At the DFT (PBEsol) level, RaMoF6 (R-3m) ((11-20) in-plane biaxial strain of -1%) shows a magnetic moment of 0.25 μB per atom.
According to DFT (r2SCAN), TaTiMo5Pd (Immm) (cell parameters taken from TaTiNb5Pd) has a mean distance to the nearest neighbour of 2.824 Å and a mean distance from the Mo site to its 8 nearest neighbours of 2.824 Å.
According to HSE06+D3, HfPtSSe3 (Pm) has a calculated band gap of 1.01 eV.
At the DFT (PBEsol) level, ZnGaAlS4 (I-4) (-2.4% biaxial strain in the (001) plane) shows an electron effective mass of 0.26 electron masses.
In experiments on NbSi2 (P6422), the formation enthalpy is -138.1 kJ/mol (hexagonal, 298 K). According to PET-OMat-S (machine-learned potential), C40 niobium disilicide (P6422) has a formation energy of -0.54 eV per atom.
At the DFT (r2SCAN) level, ordered Cd0.75Hg0.25S (R3m) ((11-20) in-plane biaxial strain of +3%) shows a calculated smallest direct gap of 0.657 eV.
According to DFT (PBEsol), Sc3CuO (Cmcm) (under an applied pressure of 3 GPa) has a volume of 15.2 Å³ per atom.
According to DFT (r2SCAN), SrMgBi4O8 (Cm) (remark: doubtful) has a hole mass (harmonic mean over directions) of 1.589 m_e.
At the MACE-MPA-0 (machine-learned potential) level, ordered NiWSi1.5Ge0.5 (P4mm) (remark: doubtful: the cell is unstable against strain in DFT) shows an elastic constant C44 of 32.61 GPa, a Poisson's ratio (Hill average) of 0.430, a longitudinal speed of sound in a polycrystal of 4.890 km/s, a transverse speed of sound in a polycrystal of 1.713 km/s and an elastic Debye temperature of 245.3 K.
At the PET-OMat-S (machine-learned potential) level, MgSc2Ni (P4/mmm) shows a formation energy of -0.28 eV per atom.
According to DFT (r2SCAN), RuSn4 (P3121) has an elastic constant C33 of 162.8 GPa, an elastic constant C44 of 45.88 GPa, a Poisson's ratio (Hill average) of 0.295, a longitudinal speed of sound in a polycrystal of 4.053 km/s, a transverse speed of sound in a polycrystal of 2.184 km/s and an elastic Debye temperature of 254.7 K.
According to DFT (PBEsol), Au2Pb (Fd-3m) (-1.5% biaxial strain in the (001) plane, other dimensions held) has a lowest optical phonon at the zone centre (negative if imaginary) of -32.62 cm⁻¹.
At the PBEsol+DMFT level, L12 PtNi3 (Pm-3m) (-1% biaxial strain in the (111) plane) shows a largest lasting moment of a d shell in the paramagnet of 0.295 μB, a largest instantaneous moment of a d shell of 1.050 μB and a mass enhancement of the quasiparticles of 1.898.
According to HSE06+D3(BJ), FePtSe (P-3m1) (remark: doubtful: it includes the strain energy of another functional's geometry) has a formation energy of -0.05 eV per atom.
According to DFT (PBEsol), Sr2La2ZnW2O12 (R-3) has a volume of 12.7 Å³ per atom.
At the HSE06+D3(BJ) level, ordered SnSe0.25S1.25Te0.5 (P1) (cell parameters taken from Pt4SeS5Te2) shows a calculated band gap of 0.00 eV.